crystal  space group  functional  electric field gradient V_zz at Fe [×10²¹ V/m²]  iron electric field gradient (EFG) asymmetry parameter
Fe1 O8 V3  P-1  r2SCAN+U  -2.60  0.75